{"compound": "ZnAl₃", "space_group": "Pm3̄m", "method": "PET-MAD-S 1.6 (machine-learned potential)", "formation enthalpy [eV atom⁻¹]": 0.03}
{"compound": "ZrHf₅N₆", "space_group": "C2/m", "method": "PET-OMAD-S (machine-learned potential)", "formation enthalpy [eV atom⁻¹]": -1.95}
{"compound": "Na₄Br₃F", "space_group": "Pm3̄m", "method": "DFT (PBE)", "formation enthalpy [eV atom⁻¹]": -1.80}
{"compound": "Hg₂AsI", "space_group": "R3m", "method": "PBE+D3(BJ)", "formation enthalpy [eV atom⁻¹]": -0.12}
{"compound": "ordered ZnSi₀.₅Ge₀.₅P₂", "space_group": "I4̄", "method": "DFT (PBE)", "formation enthalpy [eV atom⁻¹]": -0.28}
{"compound": "Be₃MgO₄", "space_group": "Cm", "method": "PBEsol+D3(BJ)", "remark": "doubtful: it includes the strain energy of another functional's geometry", "formation enthalpy [eV atom⁻¹]": -2.66}
{"compound": "AuAg", "space_group": "P4/mmm", "method": "r2SCAN meta-GGA", "remark": "doubtful: it includes the strain energy of another functional's geometry", "formation enthalpy [eV atom⁻¹]": -0.07, "experiment": "Ag0.5Au0.5 (alloy, Fm-3m): formation enthalpy = -0.95 kcal/mol (solid solution)"}
{"compound": "In3GaAs2Sb2", "space_group": "P3m1", "method": "PET-MAD-S 1.6 (machine-learned potential)", "formation enthalpy [eV atom⁻¹]": -0.28}
{"compound": "MnFeNi6", "space_group": "Fm-3m", "method": "DFT (PBEsol)", "formation enthalpy [eV atom⁻¹]": -0.09}
{"compound": "Al₂NiCo", "space_group": "P2₁", "method": "DFT (PBEsol)", "formation enthalpy [eV atom⁻¹]": -0.52}
{"compound": "Ge₃SSeTe", "space_group": "P3m1", "method": "rev-vdW-DF2", "formation enthalpy [eV atom⁻¹]": -0.22}
{"compound": "ordered Hf₀.₅Zr₀.₅O₂", "space_group": "Pmmn", "method": "DFT (PBEsol)", "formation enthalpy [eV atom⁻¹]": -3.59}
{"compound": "zinc-blende GaP", "space_group": "F-43m", "method": "r2SCAN meta-GGA", "remark": "doubtful: it includes the strain energy of another functional's geometry", "formation enthalpy [eV atom⁻¹]": -0.52, "experiment": "formation enthalpy = -0.538 eV/atom (sphalerite, 298 K, from cell with red phosphorus, emf)"}
{"compound": "Mg5ZnO6", "space_group": "C2/m", "method": "MACE-MPA-0 (machine-learned potential)", "formation enthalpy [eV atom⁻¹]": -2.60}
{"compound": "tantalum diphosphide", "space_group": "C2/m", "method": "DFT (PBE)", "remark": "doubtful: it includes the strain energy of another functional's geometry", "formation enthalpy [eV atom⁻¹]": -0.70}
{"compound": "VScCaSrO₆", "space_group": "I4̄", "method": "DFT (PBE)", "formation enthalpy [eV atom⁻¹]": -2.94}